Calculated properties

Within ωB97M-V/SMD//B3LYP-D4, H2O2/F⁻-mediated oxidation of the Ge-Ge bond of Ge(OH)3-GeH3 (cluster model for Ge) in water (3 further explicit waters, etchant at 1 mol/L, its parts already together, multistep oxidation) (remark: this method missed its lab check; probably too high, as this functional overestimates saddles with a long O-O bond) is found to have a relative Gibbs energy of TS2 at 25 °C (forming Ge–O, breaking Ge–Ge and O–O, 2 H transfers, separated reactants = 0) of 120.1 kJ/mol.
initially bare Si0.5Ge0.5(100)-p(2×2) with buckled dimers after adsorption of 1.6 Cl per nm² (1.23 nm² cell) was studied in r2SCAN+rVV10 (remark: one random arrangement of the alloy; this method missed its lab check on level shifts), where its vacuum-referenced VBM of the slab's upper half equals -5.54 eV and its lowest unoccupied eigenvalue of the upper half of the slab, aligned to the vacuum level equals -4.93 eV.
Within DFT (r2SCAN), an O vacancy near the interface of SiO2 on the polar faces of Al0.25Ga0.75N (1.4 Å into the amorphous SiO2 from interface 1, the metal face, (0001), of Al0.25Ga0.75N against SiO2, at a site bonded to 1 Ga + 2 Si) (remark: one site in one model; includes a wider rearrangement of the stack; the carrier is trapped on other atoms nearby; not converged with the cell's size; the same calculation in HSE06 missed its lab check) is found to have an effective correlation energy U_eff at charge state +1 of 0.09 eV and an effective correlation energy U_eff at charge state 0 of 0.84 eV.
An Ag-for-In substitution (AgIn) in ZB indium phosphide (in its lowest form at each charge) was studied in DD-r2SCAN, where its trace of the relaxation volume tensor for q = -2, E_F at the VBM equals -3.9 Å³, its trace of the relaxation volume tensor for q = -2, E_F at the CBM equals -31.9 Å³, its gradient of formation energy against tensile biaxial strain, (001) plane, charge -2, p-type limit (E_F at VBM) equals 16 meV/% and its strain derivative of the defect formation energy under uniaxial tension along [110], charge state -2, Fermi level at the VBM equals 8 meV/%.
The reaction O-SiH3* + tBuOH → O-SiH2(OtBu)* + H2 (co-reactant's ligand exchange; following O-H* + SiH3(NiPr2) → O-SiH3* + HNiPr2; the grafted Si is bonded to one O of the surface) on α-cristobalite SiO2(101) surface with 4.9 single silanol groups/nm² (1.63 nm² cell) was studied in HSE06-D3(BJ)//r2SCAN+rVV10 (remark: r2SCAN+rVV10 missed its lab check on barriers; a higher saddle may lie on the way), where its forward barrier from the adsorbed state equals 1.64 eV, its energy of the activated complex with the isolated reactants taken as zero equals 0.68 eV and its reverse barrier from the adsorbed products equals 2.00 eV.
Within DFT (r2SCAN), interstitially incorporated Ni in amorphous Si4O5N2 (charge +1, Fermi level at mid-gap, mean over cells' lowest sites) (remark: not checked against measurements; a learned potential made the glass) is found to have an E_sol vs. bulk Ni of 1.88 eV and an incorporation energy relative to an isolated Ni atom of -2.71 eV.
Within PBEsol on r2SCAN geometries, a Ti-for-Al substitution (TiAl) in ScAl (space group Pm-3m, cubic) (rich limits set by the pure elements or spontaneous vacancies, ignoring other compounds) (remark: not checked against measurements) is found to have a Ti impurity formation energy in the Sc-rich limit, referenced to bulk Ti of -0.31 eV and a Ti impurity formation energy in the Al-rich limit, referenced to bulk Ti of 0.62 eV.
Within LAK on r2SCAN geometries, an O atom (bonded to 3 Ga; 3.05 Å from the defect) at interstitial H (charge -1; as H on metal; nearest metals Ga at 1.6 Å, Ga at 2.5 Å, Ga at 3.0 Å, Ga at 3.2 Å and Ga at 3.3 Å) in amorphous Ga2O3 (remark: such values missed their lab check; a learned potential made the glass; usually not the lowest form at this charge; includes a lasting rearrangement of the glass) is found to have a ¹⁷O QCC (C_Q) of 4.84 MHz.
the surface reaction H2O2(ads) → 2 OH(ads) on Mo(110) with 2.3 preadsorbed Cp ligands per nm² (1.75 nm² cell) was studied in r2SCAN+rVV10//rev-vdW-DF2 (remark: the same calculation in rev-vdW-DF2 missed its lab check on clean surfaces' barriers; no saddle, as the path falls straight to the products; a reactant or product has no intact minimum), where its proposed-path peak energy vs. separately adsorbed products equals 5.49 eV and its barrier along the proposed path, relative to the gas-phase reactant equals -0.90 eV.
Within r2SCAN ΔSCF, a Zn atom (neighbours O at 1.91, 2.03 and 2.05 Å; H at 1.66 Å; nearest metal Zn at 2.55 Å; 1.66 Å from the defect) at an O vacancy holding two H (charge 0; as two H on metals; the missing O was bonded to 1 Ga and 3 Zn; nearest metals Ga at 1.7 Å, Zn at 2.2 Å, Zn at 2.4 Å, Zn at 2.5 Å and Zn at 3.3 Å) in amorphous ternary oxide containing gallium and zinc in a mole ratio of 1 to 2 (remark: not checked against measurements; a learned potential made the glass; includes a lasting rearrangement of the glass) is found to have an E_B(Zn 2p) − ⟨E_B(Zn 2p, defect-free film)⟩ of 0.33 eV.
Within HSE06 on r2SCAN geometries, an In atom (neighbours O at 2.09, 2.14, 2.15, 2.25 and 2.33 Å; nearest metal Zn at 3.09 Å; 2.21 Å from the defect) at an O vacancy with one H 3.1 Å away (charge 0; as H on metal; the missing O was bonded to 3 In and 1 Zn; the metals nearest to the vacant site are In at 1.8 Å, In at 2.2 Å, In at 2.2 Å, In at 3.4 Å and In at 3.5 Å) in amorphous In-Zn oxide (In:Zn = 2:1) (remark: not checked against measurements; a learned potential made the glass; the structure isn't a minimum in HSE06; this method's Ga and In couplings were 30 to 70% too small in two measured radicals; the isotropic part lacks core polarization; this form is never the stable one in HSE06) is found to have a ¹¹⁵In isotropic hyperfine coupling constant of 200 MHz, a ¹¹⁵In hyperfine coupling tensor principal component (smallest in magnitude) of 188 MHz, a ¹¹⁵In HFCC (intermediate-magnitude principal component) of 190 MHz and an A_max(¹¹⁵In) (hyperfine principal value of largest magnitude) of 222 MHz.
Within r2SCAN+rVV10, the band of the antisymmetric Mo-F stretch of F bonded to Co and Mo (one mode per cell) at the reacting site after the step MoF6 → MoF5* + F* on clean Co(0001) surface (0.8 nm² cell) (remark: not checked against measurements; the product may have lower forms) is found to have an infrared intensity I_⊥ (per cell, field perpendicular to the surface plane) of 0.1 km/mol.
A Ga atom (neighbours O at 1.84, 1.85 and 1.97 Å; H at 1.56 Å; nearest metal Zn at 3.06 Å; 1.56 Å from the defect) at interstitial H (charge -1; as H on metal; nearest metals Ga at 1.6 Å, Ga at 2.0 Å, Ga at 2.5 Å, Ga at 3.1 Å and Zn at 3.4 Å) in amorphous ternary oxide containing gallium and zinc in a mole ratio of 2 to 1 was studied in HSE06 on r2SCAN geometries (remark: such values missed their lab check; a learned potential made the glass; usually not the lowest form at this charge; the sign means little, as η is near 1), where its C_Q(⁷¹Ga) equals 18.9 MHz and its electric field gradient asymmetry parameter equals 0.93.
an adatom of H on free-standing monolayer WSe2 (2H) under 2% biaxial compression was studied in hybrid DFT (HSE06), where its stable charge state at midgap Fermi level equals 0.00 e, its maximum stable charge state equals 1 e and its lowest stable charge state equals -1 e.
A (0001)-oriented surface of tantalum disilicide (space group P6_222, hexagonal) (C40 structure, 19.7 Å slab, relaxed in the 1×1 cell, cut between atomic planes 2.19 Å apart, with Ta and Si outermost on both sides, for the Ta atom 0.17 Å below the outermost atom) was studied in DFT (r2SCAN), where its vertical shift from the bulk lattice site (positive towards the vacuum) equals -0.09 angstrom, its in-plane shift Δr_∥ from the bulk lattice site equals 0.00 angstrom, its net Bader charge equals 0.83 e and its minimum Ta-Si distance equals 2.518 angstrom.
Within rev-vdW-DF2, the band of the symmetric Si-C stretch of CH3 bonded to Si (one mode per cell) at the reacting site after the step O-H* + SiMe3(NMe2) → O-SiMe3* + HNMe2 on hydroxylated hexagonal La2O3(0001), with 10.0 OH per nm² (1.2 nm² cell) (remark: such values missed their lab check in r2SCAN+rVV10; one of several forms of this termination; the product may have lower forms) is found to have a ν̃_harm of 590 cm^-1.
Within DFT (r2SCAN), Al migration by the vacancy mechanism in TiSi2 (space group Cmcm) (on Si's site, paired with a vacancy of Si, axes a < c < b) (remark: this method missed its lab check) is found to have an extrinsic diffusion activation energy (fixed vacancy concentration) of 0.92 eV.
interstitially incorporated Au in amorphous Ta4N5 (relaxed from the largest voids, mean over sites) was studied in RPBE on r2SCAN geometries (remark: the same calculation in r2SCAN missed its lab check; a learned potential made the glass; an estimate, as the glass settled further at some sites; single hops understate the barrier to diffusion), where its solution energy at the transition state of the lowest-barrier hop (bulk Au reference) equals 3.34 eV.
the gas-phase dissociative ionization NbCl5(thf) + e⁻ → NbCl4(thf) + Cl⁺ + 2 e⁻ (thf: tetrahydrofuran) was studied in r2SCAN-D4//ωB97X-D3(BJ) (remark: not checked against measurements), where its reaction threshold energy from thermochemistry at 0 K equals 16.16 eV.
Within PBEsol at r2SCAN's lattice, a Si-on-C antisite paired with a C-on-Si antisite (SiC–CSi) in 4H-silicon carbide (space group P6_3mc, hexagonal) (4H polytype, charge +1, Cs symmetry) is found to have an interatomic distance d_C–C from the defect C, averaged over 3 adjacent C atoms (single-k-point calculation, 96-site supercell) of 1.633 angstrom and a defect bond length d_Si-C from a single-k-point calculation in the 96-site supercell of 1.854 angstrom.
A P-for-N substitution paired with a Be-for-Ga substitution (PN–BeGa) in wurtzite gallium nitride (space group P6_3mc, hexagonal) (charge 0, spin 1/2, about Cs symmetry, nucleus: Ga with 4 N at 1.94 to 1.95 Å, 4.77 Å from the atom with the most spin, mean of 2 alike) was studied in DD-PBE0 on HSE06 geometries (remark: the isotropic part lacks core polarization), where its A_iso(⁶⁹Ga) equals 16.0 MHz and its anisotropic part (A∥ − a_iso)/2 of the ⁶⁹Ga hyperfine interaction equals 5.32 MHz.
Within PBEsol on HSE06 geometries, a W-for-Hf substitution paired with a La-for-Hf substitution (WHf–LaHf) in ordered Hf0.5Zr0.5O2 (space group Pc, monoclinic) (polar orthorhombic phase, Hf and Zr in alternate (001) planes, charge -2, spin 3/2, about C1 symmetry, nucleus: Zr with 7 O at 2.08 to 2.22 Å, 3.43 Å from the atom with the most spin) is found to have a Voronoi spin population of the atom of 0.016 electrons.
Within r2SCAN+rVV10 on r2SCAN geometries, interstitially incorporated Co in amorphous Ge2As3Se5 (mean over cells' lowest sites) (remark: not checked against measurements; a learned potential made the glass; the guest binds to a flaw of the glass in some cells; charge or spin leaves the guest in some cells; inside a band) is found to have an ε(3+/2+) − E_v of -0.52 eV.
the reaction SiH3Cl* → SiH2Cl* + H* on Ni/Si-terminated NiSi(111) precovered with 1.9 acac per nm² (1.54 nm² cell, acac: acetylacetonate) was studied in r2SCAN+rVV10//rev-vdW-DF2 (remark: not checked against measurements), where its reaction energy for separately adsorbed reactants and products equals -1.18 eV.
Within HSE06-D3(BJ)//r2SCAN+rVV10, the reaction SiF4(g) → SiF3* + F* (dissociative adsorption) at two bonded surface atoms (bare Ge and bare Ge) on otherwise H-passivated Ge(110) surface (1.36 nm² cell) (remark: r2SCAN+rVV10 missed its lab check on barriers; a higher saddle may lie on the way) is found to have an E_a (relative to the adsorbed state) of 0.80 eV, a ΔE‡ measured from the infinitely separated reactants of 0.52 eV, a barrier for the reverse reaction of 1.15 eV and an overall energy barrier (largest rise from any state to a later one) of 0.80 eV.
the reaction CHCHCHCHCHCH* → 2 CHCHCH* on Ir(100) was studied in r2SCAN+rVV10//rev-vdW-DF2 (remark: the same calculation in rev-vdW-DF2 missed its lab check), where its forward activation barrier from the adsorbed reactant equals 1.37 eV.
gaseous Sn(NEtMe) (name: (ethylmethylamido)tin) was studied in G0W0@ωB97X-D3(BJ)//ωB97X-D3(BJ) (remark: not checked against measurements), where its binding energy of occupied level 1 counted down from the HOMO, degenerate levels counted once equals 6.4 eV, its binding energy of occupied level 2 counted down from the HOMO, degenerate levels counted once equals 8.5 eV, its binding energy of occupied level 3 counted down from the HOMO, degenerate levels counted once equals 9.7 eV, its binding energy of occupied level 4 counted down from the HOMO, degenerate levels counted once equals 10.1 eV, its binding energy of occupied level 5 counted down from the HOMO, degenerate levels counted once equals 12.4 eV and its binding energy of occupied level 6 counted down from the HOMO, degenerate levels counted once equals 13.0 eV.
gaseous Ga(OiPr) (name: isopropoxogallium) was studied in binary-encounter-Bethe (BEB) theory on G0W0 levels//ωB97X-D3(BJ) (remark: not checked against measurements), where its ⟨σ_ion v⟩ for Maxwellian electrons at kT_e = 2 eV equals 3.8e-16 m³/s, its ⟨σ_ion v⟩ for Maxwellian electrons at kT_e = 3 eV equals 3e-15 m³/s, its ⟨σ_ion v⟩ for Maxwellian electrons at kT_e = 5 eV equals 1.9e-14 m³/s and its ⟨σ_ion v⟩ for Maxwellian electrons at kT_e = 10 eV equals 9.6e-14 m³/s.
a-W54N36O10 (melt-quenched) was studied in DFT-PBEsol (remark: a learned potential made the glass), where its characteristic distance from O to its nearest O neighbour equals 2.83 angstrom, its typical nearest-neighbor distance d_NN from O sites to N atoms equals 2.57 angstrom, its typical nearest-neighbor distance d_NN from O sites to W atoms equals 1.98 angstrom, its characteristic distance from N to its nearest N neighbour equals 2.65 angstrom, its typical nearest-neighbor distance d_NN from N sites to W atoms equals 1.99 angstrom and its characteristic distance from W to its nearest W neighbour equals 2.67 angstrom.
one hydrogen atom introduced into the amorphous Ta50C25N25 structure (in one cell, at the highest saddle of the easiest endless path, with nearby atoms Ta 1.76, Ta 1.80, Ta 1.81, N 1.97 Å away, without zero-point energy) was studied in PBEsol on rescaled r2SCAN geometries (remark: not checked against measurements; the chain of hops may not join up in DFT; for H in metallic glasses such barriers are mostly above the measured ones; a learned potential made the glass), where its activation energy for permeation per atom relative to H2 gas equals 1.00 eV and its activation barrier for diffusion equals 1.44 eV.
Within hybrid DFT (HSE06), Zn at a substitutional site paired with Sb at a substitutional site (ZnSi–SbSi) in c-silicon (net spin 1 μB at charge 0 and 0 μB at charge -1) (remark: such values missed their lab check) is found to have a Franck–Condon energy E_FC in final charge state 0, from the ground-state geometry of initial charge state -1 of 0.09 eV, a Huang–Rhys factor S for relaxation in charge state 0 from the geometry of charge state -1 of 4.1, an effective phonon energy ħΩ in charge state 0, along the 0/-1 configuration coordinate of 22 meV, a Franck–Condon energy E_FC in final charge state -1, from the ground-state geometry of initial charge state 0 of 0.14 eV, a Huang–Rhys factor S for relaxation in charge state -1 from the geometry of charge state 0 of 5.3 and an effective phonon energy ħΩ in charge state -1, along the 0/-1 configuration coordinate of 26 meV.
cubic zinc-blende GaN with 12.5% of the cations substituted by Sr and 12.5% by Hf (stress-free, one quasi-random Ga36Sr6Hf6N48 cell) was studied in r2SCAN+rVV10, where its effective number of nearest neighbors of N equals 3.6 and its mean interatomic distance from N to its bonded neighbors equals 1.982 angstrom.